When the aqueous cleavage of the Si-Si bond of Si(OH)F-Si on an edge of a ten-atom cage cut from silicon and capped with H, as on a (100) face (a cluster model of silicon) by F⁻ (3 further explicit waters, etchant at 1 mol/L, associative path) is calculated with ωB97M-V/C-PCM//B3LYP-D4 (remark: this method missed its lab check; no saddle was found, so a constrained structure stands in for it), the ΔG(separated reactants → TS2) for Si–Si bond cleavage at 25 °C is 7.9 kJ mol⁻¹.